{"compound": "amorphous HfO2 with 6.7 OH per nm², carrying the product of O-H* + Mo(NtBu)2(NMe2)2 → O-Mo(NtBu)2(NMe2)* + HNMe2", "system": "H2 adsorbed, 2.39 nm² cell", "method": "ωB97M-V//r²SCAN+rVV10", "remark": "not checked against measurements; one patch of a glass that a learned potential made; the reference surface relaxed to a lower form", "energy of molecular adsorption, with negative values meaning bound [eV]": -0.09}
{"compound": "amorphous SiO2 film surface with an areal OH density of 4.1/nm²", "system": "HfCl4 adsorbed on a full inhibitor layer of benzoic acid (bound by PhCOOH + OH* → C7H5O2* + H2O; 3.4 per nm²), less one molecule per cell,, 1.45 nm² cell", "method": "HSE06-D3(BJ)//r²SCAN+rVV10", "remark": "not checked against measurements; one patch of a glass that a learned potential made; the slab has a lower form", "energy of molecular adsorption, with negative values meaning bound [eV]": -1.62}
{"compound": "clean W(110)", "system": "(tert-butylimido)tris(dimethylamido)tantalum adsorbed on a full inhibitor layer of butanethiol (bound by BuSH → C4H9S* + ½ H2; 6.1 per nm²), less one molecule per cell,, 1.48 nm² cell", "method": "rev-vdW-DF2//r²SCAN+rVV10", "remark": "not checked against measurements; the reference layer relaxed to a lower form", "energy of molecular adsorption, with negative values meaning bound [eV]": -0.63}
{"compound": "TiN(111), with a full layer of O in the places of the next N, and H on one O in three, carrying the product of O-H* + CoCp(CO)2 → O-Co(CO)2* + CpH", "system": "H2 adsorbed, 0.93 nm² cell", "method": "optB88-vdW//r²SCAN+rVV10", "remark": "not checked against measurements; includes a rearrangement of the surface; the precursor's own reaction is doubtful", "energy of molecular adsorption, with negative values meaning bound [eV]": -0.23}
{"compound": "Ru(0001), with a quarter layer of O in hcp hollows (2×2)", "system": "bis(ethylcyclopentadienyl)ruthenium adsorbed on a full inhibitor layer of aniline (bound by aniline → C6H6N* + ½ H2; 4.0 per nm²), less one molecule per cell,, 1.76 nm² cell", "method": "optB88-vdW//r²SCAN+rVV10", "remark": "not checked against measurements", "energy of molecular adsorption, with negative values meaning bound [eV]": -1.08}
{"compound": "bare Cu(111)", "system": "RuO4 adsorbed on a full inhibitor layer of octylphosphonic acid (bound by OctPO3H2 → PC8H18O3* + ½ H2; 5.4 per nm²), less one molecule per cell,, 1.48 nm² cell", "method": "r²SCAN+rVV10", "remark": "not checked against measurements; it binds more strongly between the inhibitors; the reference layer relaxed to a lower form", "energy of molecular adsorption, with negative values meaning bound [eV]": -0.61}